DFT results

GeMoPt [I4mm]
functional: PBEsol
remark: doubtful: the cells may differ in a second way, such as a distortion that only some of them made, so their differences needn't come from the stated change
average distance from the Pt site to its 10 nearest neighbors: 2.770 Å

CoMo2 [Fm-3m]
functional: MACE-MPA-0 (machine-learned potential)
remark: not the ground state
average volume per atom: 15.5 Å3/atom

NaO2Ti [R-3m]
functional: LDA
average volume per atom: 12.4 Å3/atom

CuPt-ordered AsIn2Sb
functional: PBE
cell length a: 4.521 Å
unit-cell parameter c: 22.17 Å
density: 5.411 g/cm³
⟨d_NN⟩: 2.722 Å

HfO8TaW2 [P2/m]
functional: BLYP
remark: doubtful: it includes the strain energy of another functional's geometry
E_form: -2.51 eV atom⁻¹

AlCu2O4Sc [P-3m1]
functional: revPBE
E_form: -2.00 eV atom⁻¹

Co3Ag2Cu [P3m1]
functional: PBEsol
net spin moment: 0.84 Bohr magnetons per atom

BiFW [P-6m2], under an applied pressure of 1 GPa
functional: rev-vdW-DF2
average volume per atom: 18.6 Å3/atom

HNiS2 [Cmcm]
functional: PET-OMat-S (machine-learned potential)
E_form: -0.19 eV atom⁻¹

PbRu2SnO6 [P4/mmm]
functional: MACE-MPA-0 (machine-learned potential)
bulk modulus: 173 GPa

CoGeNi3Si3 [Pm]
functional: GFN1-xTB (tight binding)
remark: doubtful: it relaxed to a cell whose proportions differ from the given one's by over 8%
lowest optical phonon frequency at Γ (imaginary shown as negative): 97.14 cm-1

Cd3S8Sn5 [Fmm2]
functional: vdW-DF-C09
remark: doubtful
density of states N(E) averaged over approximately E_F ± 0.4 eV: 0.150 states/eV per atom